DFT results

CsMgI$_3$ (P6$_3$/mmc)
functional: DFT-LDA
average volume per atom: 36 Å³/atom

BaMgO$_2$ (P4/mmm)
functional: r2SCAN meta-GGA
average volume per atom: 17 Å³/atom

BaRuSb (P4/nmm)
functional: mBEEF
average volume per atom: 29 Å³/atom

TaGeP (P4/nmm)
functional: PET-MAD-S 1.6 (machine-learned potential)
average volume per atom: 16 Å³/atom

La$_2$TeSeHF (Imm2)
functional: r²SCAN+rVV10
average volume per atom: 22 Å³/atom

SrGaSi (P$\bar{6}$m2)
functional: AM05
average volume per atom: 23 Å³/atom

Ti$_3$AlB (Pm$\bar{3}$m)
functional: HSE06 hybrid DFT
average volume per atom: 15 Å³/atom

Cs$_2$PtF$_4$Cl$_2$ (I4/mmm)
functional: r²SCAN-L
average volume per atom: 22 Å³/atom

Hg6Se2Te3S (C2)
functional: DFT (PBEsol)
remark: doubtful
average volume per atom: 27 Å³/atom

AlBF$_4$ (I$\bar{4}$2m)
functional: HSE06 hybrid DFT
remark: doubtful: two programs disagree under PBEsol
average volume per atom: 16 Å³/atom

ZnMoN$_2$ (P6$_3$/mmc)
functional: r2SCAN meta-GGA
average volume per atom: 10 Å³/atom

GeSc$_2$Te$_4$ (R$\bar{3}$m)
functional: rVV10
average volume per atom: 30 Å³/atom